Calculated properties

crystal	space group	functional	result
Lu3SbO7	P-1, #2	DFT-r2SCAN	electrons per atom (filled shells, Sb 5p) 1.1; band centre from the valence band top (filled shells, Sb 5p) -4.91 eV; electrons per atom (filled shells, O 2p) 5.0; band centre from the valence band top (filled shells, O 2p) -2.43 eV
C9H6CoN8O2	C2, #5	r2SCAN+rVV10	electrons per atom (filled shells, N 2p) 3.2; band centre from the valence band top (filled shells, N 2p) -4.84 eV; electrons per atom (filled shells, H 1s) 0.6; band centre from the valence band top (filled shells, H 1s) -6.44 eV
MoBi2O6	Cmce, #64	DFT-r2SCAN	electrons per atom (filled shells, O 2p) 4.9; band centre from the valence band top (filled shells, O 2p) -2.46 eV
BaAuZn2Ga	Imm2	DFT-r2SCAN	electrons per atom (filled shells, Ga 4s) 1.6; band centre from the Fermi level (filled shells, Ga 4s) -6.18 eV; electrons per atom (filled shells, Ga 4p) 3.1; band centre from the Fermi level (filled shells, Ga 4p) -2.36 eV
PdCaAs2	Cmcm, #63	DFT-r2SCAN	electrons per atom (filled shells, Pd 4d) 9.2; band centre from the Fermi level (filled shells, Pd 4d) -3.76 eV; electrons per atom (filled shells, As 4s) 1.8; band centre from the Fermi level (filled shells, As 4s) -11.16 eV; electrons per atom (filled shells, As 4p) 3.8; band centre from the Fermi level (filled shells, As 4p) -3.53 eV
Cu2YSb2O4Se2	I4/mmm, #139	r2SCAN+rVV10	electrons per atom (filled shells, Sb 5p) 1.5; band centre from the Fermi level (filled shells, Sb 5p) -5.32 eV; electrons per atom (filled shells, O 2p) 5.0; band centre from the Fermi level (filled shells, O 2p) -4.78 eV; electrons per atom (filled shells, Se 4p) 4.8; band centre from the Fermi level (filled shells, Se 4p) -3.39 eV
Zn8NiSc3	R3m, #160	DFT-r2SCAN	electrons per atom (filled shells, Sc 3d) 2.2; band centre from the Fermi level (filled shells, Sc 3d) -1.70 eV; electrons per atom (filled shells, Ni 3d) 9.0; band centre from the Fermi level (filled shells, Ni 3d) -1.64 eV; electrons per atom (filled shells, Zn 3d) 10; band centre from the Fermi level (filled shells, Zn 3d) -7.68 eV
TiAgAuIn	I-4m2	DFT-r2SCAN	electrons per atom (filled shells, In 5s) 1.3; band centre from the Fermi level (filled shells, In 5s) -6.87 eV; electrons per atom (filled shells, In 5p) 2.8; band centre from the Fermi level (filled shells, In 5p) -3.64 eV